Simulation summary

With DFT (r2SCAN), we obtain for the (210) surface plane of InTi2W (space group Fm-3m) a workfunction of 3.99 eV. Calculations on the (10-1) surface plane of S6Sc5 (space group C2/m) with r2SCAN+rVV10 yield a surface formation energy of 0.78 J/m². Calculations on SrSc2O4 (space group Cmcm) with hybrid DFT (HSE06) yield a calculated smallest direct gap of 4.57 eV. Calculations on BiCu4O32Rh3S8 (space group C2/m) with hybrid DFT (HSE06) yield a net spin moment of 0.00 μB per atom. Calculations on ZrTa3N6 (space group Pmc21) with DFT (r2SCAN) yield a net spin moment of 0.00 μB per atom. Calculations on CuGa7Al8Sb16 (space group P1) with HSEsol yield a heat of formation of -0.18 eV per atom. With DFT (r2SCAN), we obtain for BaGaHSi (space group P3m1) a net spin moment of 0.00 μB per atom. With r2SCAN+rVV10, we obtain for Cl6LiRb2Tl (space group Fm-3m) a mean atomic volume of 26.4 Å³/atom.